Compound	Space group	Theory	Remark	Harmonic mean of the directional hole effective masses [m_e]
VMg$_5$O$_6$	C2/m	mBEEF	doubtful	5.736